DFT results

compound  space group  case  functional  remark  result
Ag2PdF4  -  slab model of the (010) surface, about 9 Å thick (on the ordered crystal's own axes), with H for the outermost F  r2SCAN  -  computed E_g (direct) 1.705 eV
YHf5N6  C2/m, monoclinic  point defect V_N^{×} (site 1 of 2), 36-atom cell, from the pure elements  HSE06  doubtful: it includes the strain energy of another functional's geometry  E_form 3.3 eV
YCu6Ga6  C2/m  Zn substituting for Ga (site 3 of 3), 1 in 12  r2SCAN  -  unit-cell parameter a 9.861 angstrom; unit cell dimension b 8.645 angstrom; unit-cell edge length c 5.055 angstrom; avg. dopant–NN distance (6 neighbors) 2.549 angstrom; relative change in volume per atom -0.336 %
Sc2InN3  Pmmn, orthorhombic  (010) face, 4.5 Å film  HSE06  -  computed E_g 2.4 eV
Zr5NiPt2  P-4m2, tetragonal  -  PBEsol  -  average DOS within approximately ±0.4 eV of the Fermi level 0.898 states/eV per atom
Na3Sr3P2Sb  P-62m  -  r2SCAN  -  directionally averaged hole effective mass (harmonic mean) 0.432 mₑ
Hg3S2Se  P3m1  (11-20) surface, 8.4 Å film  rMS-RPBEl  doubtful: the cells may differ in a second way, such as a distortion that only some of them made, so their differences needn't come from the stated change  computed E_g (direct) 0.842 eV
ZnCoTe2O6  P21/c, monoclinic  -  PBE0  -  longitudinal sound velocity v_l (polycrystalline) 4.851 km/s; transverse acoustic velocity v_T in polycrystalline form 2.759 km/s; elastic-constant Debye temperature T_D 396.9 K
YRh2NiB  P2/m  Ag substituting for Ni, 1 in 6  PBEsol  -  unit-cell parameter a 4.022 angstrom; unit cell dimension b 4.155 angstrom; unit-cell edge length c 4.157 angstrom; avg. dopant–NN distance (2 neighbors) 2.203 angstrom; relative change in volume per atom 1.830 %
ordered Mg0.25Cd0.25Zn0.5O  I-4m2, tetragonal  (100) face, 6.6 Å film  r2SCAN  -  specific surface energy 0.7 J m-2
A15 Nb3Si  -  point defect Li_Nb, 1 in 24  HSE06  -  ΔE_sub 0.8 eV
Ba3SnN  P63/mmc, hexagonal  -  PBEsol  -  formation energy per atom -0.7 eV per atom
ZrSi2  C2/c, monoclinic  point defect Sn_Zr, 1 in 10  r2SCAN+SOC  -  average DOS within approximately ±0.4 eV of the Fermi level 0.237 states/eV per atom
InAlSb2  P-4m2  neutral In vacancy, 32-atom cell  DD-RSH-CAM  doubtful: the k-mesh, or the interpolation on it, may be too coarse  total spin moment per cell 3 μ_B; highest spin magnetic moment among all atomic sites 0.304 μ_B
NiBi2O6  P42/mnm, tetragonal  -  PBEsol  -  unit-cell parameter a 4.804 angstrom; unit-cell edge length c 9.772 angstrom; D_calc 8.434 g/cm^3; average nearest-neighbour interatomic distance 1.991 angstrom; smallest interatomic separation 1.933 angstrom
TiMoCu  P4/nmm, tetragonal  -  MACE-MPA-0 (machine-learned potential)  without LO-TO splitting  highest Γ-point phonon frequency 249 cm⁻¹
Ge2SnTe4  C2/m, monoclinic  (110) face, 15.5 Å film  r2SCAN+SOC  doubtful: it includes the strain energy of another functional's geometry  specific surface energy 0.2 J m-2
Fe3S8  R-3, rhombohedral  point defect V_S^{×} (3-fold site), 33-atom cell  PBEsol  -  average DOS within approximately ±0.4 eV of the Fermi level 0.472 states/eV per atom; degree of spin polarisation around E_F -8.72 %; total spin moment per cell 2.689 μ_B; highest spin magnetic moment among all atomic sites 0.553 μ_B
Ba6ZrO8  I4/mmm  K substituting for Ba, 1 in 12  r2SCAN  -  unit-cell parameter a 7.619 angstrom; unit-cell edge length c 10.72 angstrom; avg. dopant–NN distance (6 neighbors) 2.805 angstrom; relative change in volume per atom -0.476 %
Ag2CrGaF8  Cmmm, orthorhombic  point defect V_F^{×} (next to 1 Ga), 24-atom cell, from the pure elements  r2SCAN  -  E_form 5.1 eV
ZrSn2SSe5  Cm, monoclinic  -  rVV10  -  mean atomic volume 27 Å³/atom
Hf2Fe3Sn  P63/mmc, hexagonal  point defect V_Fe^{×}, 36-atom cell, from the pure elements  r2SCAN+rVV10  doubtful: it includes the strain energy of another functional's geometry  E_form 2.4 eV
Ca3Ag3As2Sb  P31m, trigonal  -  HSE06  doubtful  computed HOMO-LUMO energy gap ΔE_HL 0.096 eV
Ti2Mo3Si4  P21/c, monoclinic  point defect Sb_Si (next to 4 Mo, 1 Si and 4 Ti), 1 in 16  LDA  doubtful: it includes the strain energy of another functional's geometry  ΔE_sub 2.0 eV